low-density a-InGaZnO$_4$ (ρ = 4.75 g/cm³), O atom (bonded to 3 In at 2.02 to 2.12 Å), melt-quench model no. 4, without defects
functional: r2SCAN with semicore states
remark: such values missed their lab check; a learned potential made the glass
C_Q(¹⁷O): 5.97 MHz